amorphous mixed oxide of indium, gallium and zinc in the atomic proportions 1:4:1, O atom (bonded to 2 Ga; to 3 Ga without the defect; 1.55 Å from the defect) at interstitial H (charge -1; as a hydroxyl; nearest metals Ga at 2.2 Å, Ga at 2.7 Å, Ga at 2.7 Å, Ga at 2.8 Å and In at 3.0 Å) / r2SCAN meta-GGA (remark: such values missed their lab check; a learned potential made the glass; metals trap two of the electrons, and in HSE06 such forms are almost never as stable as charge +1; includes a lasting rearrangement of the glass) / ¹⁷O QCC (C_Q): -4.24 MHz / electric-field-gradient (EFG) asymmetry η: 0.81
amorphous mixed oxide of indium, gallium and zinc in the atomic proportions 4:1:1, O atom (bonded to 3 In and 1 Ga; 3.92 Å from the defect) at an O vacancy (charge +2; the missing O was bonded to 2 In and 1 Zn; nearest metals Zn at 1.9 Å, In at 1.9 Å, In at 2.3 Å, In at 3.1 Å and In at 3.2 Å) / r2SCAN meta-GGA (remark: such values missed their lab check; a learned potential made the glass) / ¹⁷O QCC (C_Q): 1.70 MHz / electric-field-gradient (EFG) asymmetry η: 0.28
amorphous Ga-Zn oxide (Ga:Zn = 1:2), O atom (bonded to 2 Ga and 1 Zn; 3.91 Å from the defect) at an O vacancy (charge +2; the missing O was bonded to 3 Zn; nearest metals Zn at 2.1 Å, Zn at 2.7 Å, Zn at 2.7 Å, Ga at 3.2 Å and Zn at 3.3 Å) / r2SCAN meta-GGA (remark: such values missed their lab check; a learned potential made the glass; includes a lasting rearrangement of the glass) / ¹⁷O QCC (C_Q): 5.27 MHz / electric-field-gradient (EFG) asymmetry η: 0.47
In-Ga-O in the amorphous phase (In:Ga at. ratio 1:2), O atom (bonded to 1 In and 3 Ga; 3.41 Å from the defect) at interstitial H (charge +1; as a hydroxyl; nearest metals Ga at 2.4 Å, Ga at 2.4 Å, Ga at 3.0 Å, Ga at 3.1 Å and In at 3.4 Å) / r2SCAN meta-GGA (remark: such values missed their lab check; a learned potential made the glass) / ¹⁷O QCC (C_Q): 3.96 MHz / electric-field-gradient (EFG) asymmetry η: 0.61
In-Ga-O in the amorphous phase (In:Ga at. ratio 1:5), O atom (bonded to 3 Ga; 2.70 Å from the defect) at an O vacancy holding one H (charge -1; as H on metal; the missing O was bonded to 3 Ga; nearest metals Ga at 1.9 Å, Ga at 2.1 Å, Ga at 2.2 Å, Ga at 3.2 Å and Ga at 3.3 Å) / r2SCAN meta-GGA (remark: such values missed their lab check; a learned potential made the glass; metals trap two of the electrons, and in HSE06 such forms are almost never as stable as charge +1) / ¹⁷O QCC (C_Q): 5.18 MHz / electric-field-gradient (EFG) asymmetry η: 0.42
In-Ga-O in the amorphous phase (In:Ga at. ratio 3:1), O atom (bonded to 3 In; 2.38 Å from the defect) at interstitial H (charge -1; as H on metal; nearest metals In at 2.0 Å, In at 2.1 Å, In at 2.1 Å, In at 2.4 Å and In at 4.0 Å) / HSE06 on r2SCAN geometries (remark: such values missed their lab check; a learned potential made the glass; usually not the lowest form at this charge) / ¹⁷O QCC (C_Q): 6.23 MHz
amorphous In-Ga-Zn oxide (In:Ga:Zn = 3:2:1), O atom (bonded to 1 In and 2 Ga; 2.86 Å from the defect) at an O vacancy (charge +2; the missing O was bonded to 2 In, 1 Ga and 1 Zn; nearest metals In at 2.5 Å, Zn at 2.5 Å, In at 2.6 Å, Ga at 3.1 Å and Ga at 3.1 Å) / HSE06 on r2SCAN geometries (remark: such values missed their lab check; a learned potential made the glass; the sign means little, as η is near 1) / ¹⁷O QCC (C_Q): 4.91 MHz
amorphous In2O3, O atom (bonded to 4 In at 2.10 to 2.49 Å) (the lower in coupling of 2 such), defect-free, quenched sample 6 / LAK on r2SCAN geometries (remark: such values missed their lab check; a learned potential made the glass) / ¹⁷O QCC (C_Q): 2.29 MHz
amorphous mixed oxide of indium, gallium and zinc in the atomic proportions 2:1:3, O atom (bonded to 1 In, 1 Ga and 2 Zn; 2.88 Å from the defect) at an O vacancy holding one H (charge -1; as H on metal; the missing O was bonded to 2 In and 1 Ga; nearest metals In at 1.9 Å, Ga at 1.9 Å, In at 2.4 Å, Zn at 2.6 Å and Zn at 3.3 Å) / HSE06 on r2SCAN geometries (remark: such values missed their lab check; a learned potential made the glass; it may ionize in a larger cell; metals trap two of the electrons, and in HSE06 such forms are almost never as stable as charge +1; the sign means little, as η is near 1) / ¹⁷O QCC (C_Q): -2.67 MHz
In-Ga-O in the amorphous phase (In:Ga at. ratio 1:1), O atom (bonded to 1 In and 2 Ga; 3.86 Å from the defect) at an O vacancy with one H 3.2 Å away (charge -1; as H on metal; the missing O was bonded to 1 In and 2 Ga; the metals nearest to the vacant site are In at 1.7 Å, Ga at 1.7 Å, Ga at 2.2 Å, Ga at 2.6 Å and Ga at 3.5 Å) / LAK on r2SCAN geometries (remark: such values missed their lab check; a learned potential made the glass; metals trap two of the electrons, and in HSE06 such forms are almost never as stable as charge +1; includes a lasting rearrangement of the glass) / ¹⁷O QCC (C_Q): 2.94 MHz
In-Zn-O in the amorphous phase (In:Zn at. ratio 1:1), O atom (bonded to 1 In and 3 Zn; 3.04 Å from the defect) at an O vacancy holding one H (charge -1; as H on metal; the missing O was bonded to 1 In and 3 Zn; nearest metals Zn at 2.2 Å, Zn at 2.2 Å, Zn at 2.2 Å, In at 2.3 Å and Zn at 2.7 Å) / r2SCAN meta-GGA (remark: such values missed their lab check; a learned potential made the glass; it may ionize in a larger cell; metals trap two of the electrons, and in HSE06 such forms are almost never as stable as charge +1) / ¹⁷O QCC (C_Q): -1.91 MHz / electric-field-gradient (EFG) asymmetry η: 0.76
Ga-Zn-O in the amorphous phase (Ga:Zn at. ratio 1:5), O atom (bonded to 1 Ga and 2 Zn; 3.95 Å from the defect) at interstitial H (charge +1; as a hydroxyl; nearest metals Zn at 2.4 Å, Zn at 2.4 Å, Zn at 2.5 Å, Zn at 2.6 Å and Zn at 2.8 Å) / LAK on r2SCAN geometries (remark: such values missed their lab check; a learned potential made the glass; includes a lasting rearrangement of the glass) / ¹⁷O QCC (C_Q): 4.17 MHz